First-principles data

HSE06 on r2SCAN geometries run on Pb-doped GaAs (F-43m, 6.25% of Ga sites substituted, 1.4×10²¹ cm⁻³), neutral dopants in a periodic supercell, undoped r2SCAN lattice parameters, without SOC (remark: not checked against measurements; unreliable, as the coarse k-mesh may polarize the carriers falsely; its carriers are neither clearly free nor bound) finished: valence-band-edge spin splitting ΔEv (minority − majority) = 0.045 eV
HSE06 on r2SCAN geometries run on Nb-substituted InGaZnO4 (R3m, 11.1% of the In sublattice, 1.4×10²¹ cm⁻³), Ga/Zn layer-ordered crystal, periodic neutral dopants on Cs sites, pristine r2SCAN cell, no SOC (remark: not checked against measurements; another form is close in energy, and other methods may prefer it; unreliable, as the coarse k-mesh may polarize the carriers falsely) finished: valence-band-edge spin splitting ΔEv (minority − majority) = 0.001 eV, CB edge exchange splitting (minority spin minus majority spin) = -0.055 eV